Computed values

According to HSE06+D3(BJ)//r2SCAN+rVV10, an adsorbed silver cluster of 2 atoms on single-layer MoS2 (most stable configuration found, no reaction with the surface) (remark: the same calculation in r2SCAN+rVV10 missed its lab check) has an energy per atom to break the cluster up completely into isolated adatoms on the surface of 0.49 eV, a dissociation energy for loss of one atom as an isolated adatom of 0.98 eV and a cohesive energy per atom of the adsorbed cluster, including its bonding to the surface, vs. free atoms (positive = bound) of 1.34 eV.
According to r2SCAN+rVV10, polar orthorhombic (Pca21) HfO2 with Al on 6.25% of the cation sites and compensating vacancies on 1.56% of the O sites (clamped to the polar phase's (111) plane at -2% biaxial strain, in its own lowest orientation, one quasi-random Hf30Al2O63 cell) (remark: the best-oriented polar phase is strongly distorted) has an average QTAIM atomic charge of Al of 2.59 e, an average QTAIM atomic charge of Hf of 2.73 e and an average QTAIM atomic charge of O of -1.38 e.
At the r2SCAN ΔSCF level, P on O's site in MgO (Fm-3m) (charge -1, atom: O with 6 Mg at 2.04 to 2.19 Å, 3.1 Å from the defect) (remark: such values missed their lab check) shows a ΔE_B(O 1s) relative to the perfect crystal of -0.71 eV, an O 1s BE shift due to initial-state effects, relative to the perfect lattice of -0.61 eV and a final-state term of the O 1s CLS (referenced to the defect-free bulk) of -0.10 eV.
According to DFT (r2SCAN), a Ga atom (bonded to 4 O; 2.63 Å from the defect) at an O vacancy holding two H (charge +2; as one H on metal and a hydroxyl; the missing O was bonded to 4 Ga; nearest metals Ga at 1.8 Å, Ga at 2.1 Å, Ga at 2.2 Å, Ga at 2.4 Å and Ga at 3.3 Å) in amorphous Ga2O3 (remark: such values missed their lab check; a learned potential made the glass) has a ⁷¹Ga quadrupolar coupling constant C_Q of 38.7 MHz and an asymmetry η_Q of the quadrupole coupling tensor of 0.24.
According to r2SCAN+rVV10, HfO2 in the polar orthorhombic Pca2_1 phase (coherent (nucleation-free) switching via the tetragonal phase, (001) film, +2% biaxial strain) (remark: the tetragonal structure is no minimum here, so the path may pass by others) has a V_TS per cation of 34.17 Å³ and a calculated band gap (at the transition state) of 5.21 eV.
At the DFT-PBEsol level, a rutile cell of 8 TiO2 formula units in which 4 In and 4 Ta occupy Ti sites (most favorable arrangement found, cell and ions relaxed, space group P-421m, axes referred to ideal rutile, a ≤ b) (remark: the same calculation in r2SCAN+rVV10 missed its lab check; undoped rutile TiO2 comes out much too soft) shows an a-axis soft-mode frequency of 189 1/cm, a b-axis soft-mode frequency of 189 1/cm, a soft-mode frequency along the c axis of 236 1/cm, a relative weight of the soft mode in the phonon part of the permittivity (E ∥ a) of 0.75, a ratio of the soft-mode dielectric strength to the ionic permittivity along b of 0.75 and a soft-mode dielectric strength normalised to the sum over all polar phonons (E ∥ c) of 0.13.
According to DD-PBE0 on HSE06 geometries, the phosphorus–vacancy complex (P(Si)–V(Si)) in zinc-blende SiGe (an ordered alloy, charge 0, spin 1/2, about C1 symmetry, nucleus: Si with 4 Ge at 2.39 to 2.42 Å, 5.91 Å from the atom with the most spin) (remark: the ground state is unsure; the isotropic part lacks core polarization) has an isotropic ²⁹Si hyperfine parameter A_iso of -13.9 MHz and an anisotropic ²⁹Si hyperfine constant b (A∥ = a + 2b) of -4.10 MHz.
According to detailed balance with unit sticking on r2SCAN+rVV10//rev-vdW-DF2, TiI3 adsorbed on C49 TiSi2(021) with Si termination (a < c < b setting) (remark: the same calculation in rev-vdW-DF2 missed its lab check on binding energies) has a base-10 logarithm of the desorption rate constant in s⁻¹ at 200 °C of -11.2, a base-10 logarithm of the desorption rate constant in s⁻¹ at 300 °C of -6.1 and a base-10 logarithm of the desorption rate constant in s⁻¹ at 400 °C of -2.5.
According to optB88-vdW//rev-vdW-DF2, the reaction NH3* + Cl* → NH2* + HCl* on W(110) (remark: the same calculation in rev-vdW-DF2 missed its lab check; only an estimate, as no saddle converged) has an activation energy E_a (reference: reactants adsorbed separately) of 1.74 eV.
At the ωB97M-V/SMD//B3LYP-D4 with no outer waters level, aqueous [Al(H2NSO3)(H2O)5]²⁺ (octahedral, singlet, ligand bound by 1 sulfuryl O; ligand, in any protonation state: sulfamate) shows an intrinsic atomic orbital partial charge on aluminum of 1.53 e, a total IAO charge on coordinated H2NSO3 of -0.57 e, an average net charge per water ligand from IAO population analysis of 0.21 e and an intrinsic atomic orbital (IAO) charge of the most positive hydrogen of 0.461 e.
According to harmonic free energies on rev-vdW-DF2, NH3-covered Si-terminated NiSi2(111) (supercell area of 1.15 nm²) (remark: not checked against measurements; rough, and ignores reactions) has a θ_eq(200 °C, 10 Pa NH3) of 0.0 per nm², a θ_eq(300 °C, 10 Pa NH3) of 0.0 per nm² and a θ_eq(400 °C, 10 Pa NH3) of 0.0 per nm².
At the r2SCAN+rVV10 level, SiCl4 adsorbed on bare θ-TaN(0001), ending in Ta (coverage 1.12 per nm², intact) (remark: the surface is metastable, as it has a lower form; at best metastable, as a reacted form is lower in r2SCAN+rVV10) shows a shortest bond from adsorbate Cl to surface Ta of 2.69 Å and a largest change in d(Si–Cl) from the free to the adsorbed molecule of 0.036 Å.
According to RPBE//rev-vdW-DF2, atomic H adsorbed on Ir(111) precovered with 15.5 Si per nm² (1.61 nm² cell) (remark: the same calculation in rev-vdW-DF2 missed its lab check on clean surfaces) has a formation energy referenced to gas-phase H2 of 0.10 eV.
According to r2SCAN+rVV10, one HF molecule in organosilica glass (SiCOH) with equimolar CH3 and Si (model composition Si22C22O33H66) (at the bottleneck in one periodic cell, closest contact 2.02 Å between H of the gas and H of the glass, opening centred 1.89 Å from the nearest atom of the undisturbed structure) (remark: the glass is a bond-switching model; a lower path may be missing; the top is approximate, as no saddle converged) has a hop length of 2.7 Å, a maximum displacement of any glass atom between the initial and final states of the hop of 1.8 Å, an activation energy for that single hop out of the shallower well (coarser computational settings) of 0.24 eV and a saddle-point energy of that single hop relative to its lower-energy endpoint (lower-precision settings) of 0.37 eV.
At the ωB97M-V//ωB97X-D3(BJ) level, gaseous AlO2 (name: aluminium dioxide) shows an O 2p AO contribution to the excess-electron MO (optimized anion) of 95 % and an RMS radius of the excess-electron orbital in the relaxed anion of 1.6 Å.
According to r2SCAN with half a core hole, an O atom (neighbours Ga at 1.86 Å (which has 4 O), In at 2.09 Å (6 O), In at 2.15 Å (6 O); 3.41 Å from the defect) at an O vacancy (charge +2; the missing O was bonded to 3 In and 1 Ga; nearest metals In at 2.4 Å, In at 2.4 Å, In at 2.7 Å, Ga at 3.0 Å and Ga at 3.5 Å) in a-InGaO (In:Ga = 3:1) (remark: such values missed their lab check; a learned potential made the glass; includes a lasting rearrangement of the glass) has an O K-edge XANES onset shift (same atom, with defect minus without) of -0.33 eV and a shift in the center of gravity of the O K-edge absorption relative to the same atom without the defect of 0.22 eV.